1. LiCm(CO3)2 (space group C2/c): r2SCAN shifted to the HSE06 gap refractive index n (λ → ∞) 1.73, clamped-ion dielectric permittivity ε(∞) 2.99, index of refraction at 589 nm 1.74, Δn (long-wavelength limit) 0.143, birefringence at 589 nm 0.148, reciprocal dispersive power 66
2. NaAgMn2Cl6 (space group R3, no. 146): r2SCAN+U shifted to the HSE06 gap refractive index n (λ → ∞) 1.81, clamped-ion dielectric permittivity ε(∞) 3.26, index of refraction at 589 nm 1.84, Δn (long-wavelength limit) 0.017, birefringence at 589 nm 0.018, reciprocal dispersive power 37
3. Mg30SnVO32 (space group P4/mmm, no. 123): r2SCAN+U shifted to the HSE06 gap refractive index n (λ → ∞) 1.79, clamped-ion dielectric permittivity ε(∞) 3.22, index of refraction at 589 nm 1.84, Δn (long-wavelength limit) 0.000, birefringence at 589 nm 0.000, reciprocal dispersive power 22
4. Tl2Sr3Cl8 (space group C2/m): r2SCAN+rVV10 shifted to the HSE06 gap refractive index n (λ → ∞) 1.69, clamped-ion dielectric permittivity ε(∞) 2.87, index of refraction at 589 nm 1.73, Δn (long-wavelength limit) 0.008, birefringence at 589 nm 0.009, reciprocal dispersive power 32
5. AgUSe3 (space group R-3): r2SCAN+rVV10 shifted to the HSE06 gap refractive index n (λ → ∞) 3.17, clamped-ion dielectric permittivity ε(∞) 10.0, index of refraction at 589 nm 3.56, Δn (long-wavelength limit) 0.152, birefringence at 589 nm 0.302, direct absorption edge (α = 1 μm⁻¹) 1.62 eV
6. ordered MgTe0.5Se0.5 (space group Cm, no. 8): r2SCAN+rVV10 shifted to the HSE06 gap refractive index n (λ → ∞) 2.20, clamped-ion dielectric permittivity ε(∞) 4.84, index of refraction at 589 nm 2.31, Δn (long-wavelength limit) 0.009, birefringence at 589 nm 0.012, reciprocal dispersive power 14
7. BaPb2IF5 (space group P4/nmm, no. 129): r2SCAN shifted to the HSE06 gap + SOC refractive index n (λ → ∞) 2.02, clamped-ion dielectric permittivity ε(∞) 4.07, index of refraction at 589 nm 2.10, Δn (long-wavelength limit) 0.066, birefringence at 589 nm 0.092, reciprocal dispersive power 15
8. LaCdAsO (space group P4/nmm, no. 129): r2SCAN shifted to the HSE06 gap refractive index n (λ → ∞) 3.05, clamped-ion dielectric permittivity ε(∞) 9.28, index of refraction at 589 nm 3.60, Δn (long-wavelength limit) 0.066, birefringence at 589 nm 0.258, direct absorption edge (α = 1 μm⁻¹) 1.90 eV